DFT results

Formula, Space group, System, Functional, Remark, Formation energy [eV per atom], observed
Ba3Sn2Ge2 (barium tin germanide), Immm, -, SCAN+rVV10, doubtful: it includes the strain energy of another functional's geometry, -0.7, -
InAl3As2P2, P3m1, -, rMS-RPBEl, -, -0.5, -
Cd3MnS3Se, Amm2, -, PBEsol, -, -0.5, -
Na2TaBiSe6 (sodium tantalum bismuth selenide), R-3, -, SOGGA, doubtful: it includes the strain energy of another functional's geometry, -0.4, -
D022 VPd3, I4/mmm, -, RPA@PBEsol, not the ground state; doubtful: it includes the strain energy of another functional's geometry, -0.3, -
Ga4Al4Se7S, P3m1, -, r²SCAN+D3(BJ), -, -0.8, -
Ge2Si, I4/mmm, starting model isostructural with MoSi2, PET-MAD-S 1.6 (machine-learned potential), -, 0.6, -
La2Rh4GaAl3 intermetallic, P-4m2, -, HSE06, -, -1.1, -
Ba4CoCuSi6 (barium cobalt copper silicide), Fmm2, -, r²SCAN, -, -0.4, -
Ta3Nb2Ru3 intermetallic, Cmmm, -, r²SCAN-L, doubtful: it includes the strain energy of another functional's geometry, -0.3, -
Mg4SSeTe2, C2/m, -, SevenNet-0 (machine-learned potential), -, -1.0, -
CaPd6Bi intermetallic, Cmmm, Cmmm-type ordering, HSE06, doubtful: it includes the strain energy of another functional's geometry, -0.6, -
Cu2SrSe2, P-3m1, -, HSE06, -, -1.1, -
Sn5Si2C7, R3m, -, PET-OMAD-S (machine-learned potential), doubtful: it includes the strain energy of another functional's geometry, 0.7, -
KAlTe2, C2/c, -, PBEsol, -, -0.7, -
ScBi3Sb2Te9, P3m1, -, vdW-DF-C09, doubtful: it includes the strain energy of another functional's geometry, -0.3, -
Sr2Mn2CP2, C2/m, -, PET-OMat-S (machine-learned potential), -, -0.7, -
Ba2Mg2Sb3 (barium magnesium antimonide), C2/m, -, HSE06, -, -1.0, -
Y4AlIn3O12, P-1, -, PBEsol, -, -2.8, -
Ba2PbMoO6 (barium lead molybdenum oxide), I4/m, -, optB88-vdW, doubtful: it includes the strain energy of another functional's geometry, -2.6, -
cubic perovskite BaSiO3, Pm-3m, -, GAM, -, -2.1, "BaSiO3 (P212121): formation enthalpy = -1623.6 kJ/mol, or -3.3655 eV/atom (298 K)"
TiPdAu6 intermetallic, C2/m, -, LDA, doubtful: it includes the strain energy of another functional's geometry, -0.2, -
Ag2Ga2STe3, P1, "ordering with P1 symmetry, 58% of pairs unlike", HSE06, doubtful: it includes the strain energy of another functional's geometry, -0.4, -
Sr4Au4AsPBi2, P3m1, -, PET-MAD-S 1.6 (machine-learned potential), -, -0.9, -
C4H6S, C2/c, -, LDA, -, 0.0, -
SrAu4Sn intermetallic, F-43m, -, r²SCAN, -, -0.4, -
Ta2NbW5 intermetallic, Cmmm, -, HSE06, doubtful: it includes the strain energy of another functional's geometry, -0.1, -
MoWRu2Ni4Si10, C2, -, AM05, doubtful: it includes the strain energy of another functional's geometry, -0.3, -
Ba3Ag2Sb4, C2/m, -, SCAN+rVV10, -, -0.8, -
La2CoLiC (lanthanum cobalt lithium carbide), P4/mmm, -, PBEsol, -, -0.1, -
LiNbIrAl, P-43m, -, r²SCAN, -, -0.4, -
Fe4IrRhSi2, P-4m2, -, HSE06, doubtful: it includes the strain energy of another functional's geometry, -0.4, -